DFT results

## fluorinated monoclinic HfO2(-111), with 18.3 F per nm², after adding 3.1 HF per nm², one impact of a neutral 25 eV Ar atom, incident along the normal, on a line that passes 1.60 Å from F 2.5 Å below the top and 0.76 Å from F 3.6 Å below the top, slab at 0 K, depths below the host's highest atom, negative above it
r2SCAN molecular dynamics results
remark: the total energy wasn't well conserved; one trajectory, not a mean
kinetic energy of the slab (at 36.8 fs): 0.24 eV
kinetic energy of the slab (at 43 fs): 1.56 eV
kinetic energy of the slab (at 48.4 fs): 7.02 eV
kinetic energy of the slab (at 88.4 fs): 10.52 eV
kinetic energy of the slab (at 185.9 fs): 9.86 eV
kinetic energy of the slab (at 286.4 fs): 7.98 eV

## (2×1)-reconstructed silicon (100) surface with one bromine atom bonded to each dimer atom, one impact of a neutral 35 eV Ar atom, incident along the normal, aimed at a point 0.1 Å from the highest atom, which is Br, on a line that passes 0.10 Å from Br 2.1 Å above the top and 0.70 Å from Si at the top, slab at 0 K, depths below the host's highest atom, negative above it
r2SCAN molecular dynamics results
remark: one trajectory, not a mean
kinetic energy of the slab (at 39 fs): 24.34 eV
kinetic energy of the slab (at 51.3 fs): 23.75 eV
kinetic energy of the slab (at 93.2 fs): 14.95 eV
kinetic energy of the slab (at 680.1 fs): 7.88 eV